First-principles data

orthorhombic MgZnGeO4 (No. 74) was studied in r²SCAN, where its static εr equals 10.5.

tetragonal Ru2InSn (No. 123) was studied in LDA, where its V/N equals 15.8 Å^3/atom.

Within PBEsol, MgHgSi2Sb4 (I-4) (remark: doubtful: the gap is so narrow that the bands may be inverted) is found to have a hole effective mass (harmonic mean over directions) of 0.062 m_e.

Within PET-OMat-S (machine-learned potential), orthorhombic CdMg2S2Se (No. 44) is found to have a G_VRH of 17.62 GPa, an aggregate Young's modulus Y (VRH) of 47.32 GPa, a Voigt-Reuss-Hill Poisson ratio ν_VRH of 0.343, a longitudinal sound velocity vl (polycrystalline) of 4.699 km/s, a transverse sound velocity vt of the polycrystalline aggregate of 2.299 km/s and a θD^el of 262.1 K.